DFT results

Rb3S8U3V (space group R-3m) | r²SCAN+rVV10 | cell volume per atom 28.1 Å³ per atom
Fe2IrNi8 (space group C2/m) | r²SCAN | cell volume per atom 11.2 Å³ per atom
CsI6Rb2Sc (space group R3) | r²SCAN+rVV10 | cell volume per atom 49.1 Å³ per atom
AsCrO6Pb (space group P312) | r²SCAN+U | cell volume per atom 12.4 Å³ per atom
ordered Sc7Hf0.5Ti0.5 (space group Amm2) | r²SCAN | cell volume per atom 24.2 Å³ per atom
AuBa2 (space group Fm-3m) | r²SCAN | cell volume per atom 41.6 Å³ per atom
Rb3SrPu2O9 (space group Cm) | r²SCAN+U | cell volume per atom 16.8 Å³ per atom
K3PaS8Y3 (space group R-3m) | r²SCAN+rVV10 | cell volume per atom 27.4 Å³ per atom